r2SCAN gives S substituting for Ni at the Σ3 (111)[1-10] symmetric tilt grain boundary in NiAl with the CsCl structure (substituting for Ni 1.7 Å from the boundary plane, one solute atom per 0.57 nm²) (remark: not checked against measurements) a segregation energy E_seg (zero: solute substituting in bulk NiAl, negative: bound) of -0.50 eV.